Simulation summary

| compound | space group | method | optical dielectric constant ε∞ calculated with HSE06 |
|---|---|---|---|
| Na7SbO6 | R3 | HSE06, on the structure from r²SCANh | 2.75 |